Calculated properties

r2SCAN shifted to the HSE06 gap run on FrAlH2 (Cmcm) finished: n∞ = 2.28, optical dielectric constant = 5.19, index of refraction at 589 nm = 2.21, long-wavelength Δn = 0.809, optical birefringence at 589 nm = 0.582, energy at which direct absorption first reaches 1 per micrometre = 1.40 eV
r2SCAN+U run on MnVSbO₆ (Pbcn) finished: depth of the opposite-spin VBM below the overall VBM = 1.69 eV, opposite-spin conduction band edge above the CBM = 0.45 eV